## NaSn2P2 [R-3m]
r²SCAN+rVV10 results
formation energy: -0.3 eV atom⁻¹

## Sc2SeS2 [Immm]
r²SCAN results
formation energy: -2.1 eV atom⁻¹

## C4N6 [Cmce]
HSE06 results
formation energy: 0.7 eV atom⁻¹

## barium iodate [C2/c, #15]
r²SCANh results
formation energy: -1.1 eV atom⁻¹
expt.: formation enthalpy -1027 kJ/mol (298 K)

## MgMn2SnO6 [R3]
r²SCAN results
formation energy: -2.2 eV atom⁻¹

## Li2Ba6Ti16O39 [C2/m, #12]
r²SCANh results
formation energy: -3.4 eV atom⁻¹

## TiSnTe4 [Cmc21, #36]
HSE06+D3 results
formation energy: -0.5 eV atom⁻¹

## Na2Mg2O3 [P21/c]
r²SCAN results
formation energy: -2.2 eV atom⁻¹

## Rb2PbO2 [P-1, #2]
r²SCAN+rVV10 results
formation energy: -1.4 eV atom⁻¹

## TbS2 [P21/c]
r²SCAN+rVV10 results
formation energy: -2.1 eV atom⁻¹

## BiTeSe [C2/m, #12]
r²SCAN results
formation energy: -0.3 eV atom⁻¹

## La2B4O9 [P-1, #2]
r²SCAN+rVV10 results
formation energy: -3.1 eV atom⁻¹